DFT results

Calculations on RuTa5 (space group C2/m) (uniaxially strained by -1.5% along [010]) with HSE yield a calculated E_gap of 0.00 eV.
With GGA-PBEsol, we obtain for Sn2GeSi5 (space group Pm) a lowest ω_opt(Γ) (< 0 if imaginary) of 43.80 1/cm.